Within r2SCAN+U, NbNi2O3F3 [No. 31] is found to have a maximum local moment m_max of 1.72 μB, a volume magnetization μ_0M of 0.00 T and an energy of the lowest non-ferromagnetic order relative to the ferromagnetic state of -3 meV per magnetic atom.
Co7Ce3P5 [No. 119] was studied in r²SCAN (remark: the magnetic order is undecided), where its maximum local moment m_max equals 1.98 μB, its volume magnetization μ_0M equals 0.32 T and its magnitude of the spin polarisation P at the Fermi energy equals 58 %.
VCoCl6 [No. 146] was studied in r2SCAN+U, where its maximum local moment m_max equals 2.66 μB, its volume magnetization μ_0M equals 0.00 T and its energy of the lowest non-ferromagnetic order relative to the ferromagnetic state equals -2 meV per magnetic atom.
MnCa2O3 [No. 70] was studied in r²SCAN, where its maximum local moment m_max equals 4.28 μB, its volume magnetization μ_0M equals 0.00 T and its energy of the lowest non-ferromagnetic order relative to the ferromagnetic state equals -10 meV per magnetic atom.
Within r2SCAN+rVV10, Gd3RbO4F2 [No. 164] (remark: the magnetic order is undecided) is found to have a maximum local moment m_max of 6.88 μB, a volume magnetization μ_0M of 0.52 T and an energy of the lowest non-ferromagnetic order relative to the ferromagnetic state of -3 meV per magnetic atom.
TiEuN2 [No. 166] was studied in r²SCAN, where its maximum local moment m_max equals 6.42 μB, its volume magnetization μ_0M equals 0.00 T, its magnitude of the spin polarisation P at the Fermi energy equals 0.0 % and its energy of the lowest non-ferromagnetic order relative to the ferromagnetic state equals -18 meV per magnetic atom.
Experimentally, MnBr2 (CdI2 type, P-3m1) has an ordered moment of 5 μB (for Mn). Within r2SCAN+U, MnBr2 [No. 12] is found to have a maximum local moment m_max of 4.56 μB, a volume magnetization μ_0M of 0.24 T and an energy of the lowest non-ferromagnetic order relative to the ferromagnetic state of -18 meV per magnetic atom.
Within r²SCAN, ReVCa2O6 [No. 14] is found to have a maximum local moment m_max of 1.01 μB, a volume magnetization μ_0M of 0.00 T, a magnitude of the spin polarisation P at the Fermi energy of 0.0 % and an energy of the lowest non-ferromagnetic order relative to the ferromagnetic state of -104 meV per magnetic atom.
Within HSE, Cr3AlMg2O8 [No. 166] is found to have a maximum local moment m_max of 2.45 μB, a volume magnetization μ_0M of 0.00 T and an energy of the lowest non-ferromagnetic order relative to the ferromagnetic state of -24 meV per magnetic atom.
Within r²SCAN, IrRhMn [No. 62] is found to have a maximum local moment m_max of 3.55 μB, a volume magnetization μ_0M of 0.00 T, a magnitude of the spin polarisation P at the Fermi energy of 0.0 % and an energy of the lowest non-ferromagnetic order relative to the ferromagnetic state of -165 meV per magnetic atom.
MnCuBr4 [No. 13] was studied in r2SCAN+U+rVV10, where its maximum local moment m_max equals 4.49 μB, its volume magnetization μ_0M equals 0.32 T and its energy of the lowest non-ferromagnetic order relative to the ferromagnetic state equals 14 meV per magnetic atom.
OsRu2CoTa4 [No. 139] was studied in r²SCAN, where its maximum local moment m_max equals 1.77 μB, its volume magnetization μ_0M equals 0.28 T, its magnitude of the spin polarisation P at the Fermi energy equals 28 % and its energy of the lowest non-ferromagnetic order relative to the ferromagnetic state equals 3 meV per magnetic atom.